Simulation summary

At the DFT-r2SCAN level, the ScAg2Zn(001) surface [Cmcm, No. 63] (9.2 Å slab) shows a WF of 4.21 eV. According to r2SCAN+rVV10+SOC, the (010) surface of In3Al2P3Sb2 [Cm] (4.2 Å film) (remark: doubtful: it includes the strain energy of another functional's geometry) has a surface energy σ of 0.61 J/m^2. According to SevenNet-0 (machine-learned potential), CoNi5 [Cmmm, No. 65] has an average volume per atom of 10.9 Å³/atom. At the DFT-r2SCAN level, the (010) surface of MgMnBi2S4Cl2 [C2/m] (5.7 Å film) (remark: not the ground state) shows a net magnetization of 0.50 Bohr magnetons per atom. According to DFT-r2SCAN, BaPdP [P-6m2] has an average volume per atom of 24.4 Å³/atom. According to r2SCAN+rVV10, the RuIr(001) surface [Pmma, No. 51] (4.7 Å slab) has a WF of 5.42 eV. At the r2SCAN+D3(BJ) level, neutral aluminum on the titanium site (next to 1 Ag, 5 Al, 6 Cu and 4 Ti) in Ti4AgCu3Al4 [Amm2, No. 38] (cell size N_atoms = 36) shows a DOS near EF (about ±0.4 eV) of 0.540 states/eV per atom, a spin polarization near the Fermi level of -1.03 % and a maximum atom-resolved spin moment of 1.162 μ_B. At the HISS+SOC level, the BaSnNb2O8(100) surface [C2/m, No. 12] (9.0 Å slab) shows an electron affinity (EA) of 4.06 eV. At the DFT-PBEsol level, a neutral Sb vacancy in Ba2Mg4Sn3Sb [P-4m2] (40-atom cell, from the pure elements) shows an E_f of 1.46 eV. According to r2SCAN+SOC, Ba4Zn2In [R-3m] has a DOS near EF (about ±0.2 eV) of 0.851 states/eV per atom. At the MACE-MPA-0 (machine-learned potential) level, the MgAuIn(110) surface [F-43m, No. 216] (6.8 Å slab) shows a surface energy σ of 0.61 J/m^2. According to TASK, Y2Ti2Ga2B [C2/m, No. 12] has a DOS near EF (about ±0.4 eV) of 0.643 states/eV per atom.